BiCa16FO31Si7 (Pm, #6) | PBE0 | energy of formation: -3.09 eV per atom